## MoTi$_4$(100) (I4/m, No. 87), 10.7 Å film
HSE06 results
WF: 3.75 eV

## La2RhSn4 (Amm2), (010) surface, 11.5 Å film
r2SCAN results
WF: 3.68 eV

## Pt2Pd8Sn (C2/m), (001) surface, 5.9 Å film
optB88-vdW results
WF: 5.07 eV

## La$_2$MgP$_2$, (100) slab, about 12 Å thick (on the ordered crystal's own axes), with Y for the outermost La
PBEsol+SOC results
WF: 2.96 eV

## L12 Rh$_3$Ti(111), 11.0 Å film
r2SCAN results
WF: 4.64 eV

## In$_3$Te(110) (P4/mmm, No. 123), 11.1 Å film
r2SCAN results
WF: 4.11 eV

## Fe$_3$Mn$_2$Pd(010) (C2/m, No. 12), 3.5 Å film
PBEsol results
WF: 4.49 eV

## YCuP, (11-20) film, about 8 Å thick (on the ordered crystal's own axes), with Ag for the outermost Cu
PBEsol results
WF: 4.23 eV

## AuSbSn$_4$(001) (C2/c, No. 15), 11.8 Å film
HSE06 results
WF: 4.19 eV

## V (Im-3m), (111) surface, 3.4 Å film
LDA results
WF: 4.53 eV
experiment: V (Im-3m): work function 4.12 eV (thermionic)

## B$_4$Co$_4$La(001) (P4$_2$/n, No. 86), 7.5 Å film
MS-PBEl results
WF: 3.55 eV

## Au$_2$PdSb$_2$Sn$_2$(110) (C2/m, No. 12), 11.9 Å film
r²SCAN+SOC results
WF: 4.52 eV

## Co3PdNi2 (P4/mmm), (110) surface, 7.1 Å film
HSE06 results
remark: doubtful: the cells may be in different spin or electronic states, so their differences needn't come from the stated change
WF: 4.31 eV

## Ru(11$\bar{2}$0) (R$\bar{3}$m, No. 166), 4.0 Å film
r²SCAN+SOC results
WF: 4.34 eV
experiment: Ru (P63/mmc): work function 4.52 eV (mean of literature values, surface cleanliness less certain)

## Pd$_8$Pt(001) (I4/mmm, No. 139), 7.8 Å film
HSE06 results
WF: 5.22 eV

## Ga$_2$La$_3$Ni$_4$(010) (C2/m, No. 12), 4.2 Å film
LDA results
WF: 3.01 eV

## Nb3Ru4Al (P4/mmm), (110) surface, 6.5 Å film
PBEsol results
WF: 4.57 eV

## SrCaGe (F-43m), (110) surface, 7.8 Å film
PBEsol results
remark: doubtful
WF: 3.23 eV

## Ag$_2$Au$_5$(001) (C2/c, No. 15), 7.5 Å film
HSE06 results
WF: 4.59 eV

## Hf$_3$MoRu$_2$, (110) slab, about 11 Å thick
r2SCAN results
WF: 4.35 eV

## Pd$_4$PtRh(001) (C2/m, No. 12), 4.2 Å film
HSE12 results
WF: 5.23 eV

## Ba2MgAu6Si (R-3m), (10-10) surface, 7.8 Å film
PBEsol results
WF: 3.66 eV

## Co$_2$Sc$_5$(001) (C2/c, No. 15), 12.6 Å film
PBEsol results
WF: 3.46 eV

## CrFe$_3$Ir$_4$(100) (I4/mmm, No. 139), 9.3 Å film
BEEF-vdW results
remark: doubtful
WF: 5.16 eV

## SrPd2InSn, (100) film, about 9 Å thick (on the ordered crystal's own axes)
HSEsol results
WF: 3.83 eV

## AgFeO2 (C2/c), (001) surface, 5.0 Å film
r2SCAN results
WF: 4.49 eV

## C$_2$Cr$_2$MoNb(110) (P4mm, No. 99), 8.6 Å film
PBEsol results
WF: 4.65 eV

## Ir$_5$Mn, (010) slab, about 11 Å thick, with Co for the outermost Ir
PBEsol results
WF: 4.43 eV

## NNi$_6$Zn$_2$, (111) slab, about 12 Å thick (on the ordered crystal's own axes), with Co for the outermost Ni
r2SCAN results
remark: doubtful
WF: 4.66 eV

## Ni4Au2Si7 (C2/m), (001) surface, 7.5 Å film
HSE06 results
WF: 5.12 eV

## Mo$_2$SSe$_2$Te, antimony dopant on a selenium site (site 2 of 2) in a sheet, 1 in 12
PBEsol results
remark: doubtful
WF: 4.65 eV

## AgRuScZr(110) (P4mm, No. 99), 4.5 Å film
LDA results
WF: 3.89 eV